EuMoO4Br [P-1] was studied in DFT-r2SCAN, where its magnetic moment per atom equals 0.88 μ_B/atom. C40H24CuN6O6 [P-1] was studied in r2SCAN+rVV10, where its magnetic moment per atom equals 0.01 μ_B/atom. Within DFT-r2SCAN, HfCrSi2 [Pbam] is found to have a magnetic moment per atom of 0.05 μ_B/atom. Within r2SCAN+U, La2Cu2O5 [C2/c] is found to have a magnetic moment per atom of 0.00 μ_B/atom. Within DFT-r2SCAN, CeRhC2 [P4_3] is found to have a magnetic moment per atom of 0.25 μ_B/atom. NiPd5P [P4/mmm] was studied in DFT-r2SCAN, where its magnetic moment per atom equals 0.00 μ_B/atom. KNiIrF6 [Imma] was studied in r2SCAN+U, where its magnetic moment per atom equals 0.00 μ_B/atom. LiCoUS3 [P2_1/m] was studied in DFT-r2SCAN, where its magnetic moment per atom equals 0.00 μ_B/atom.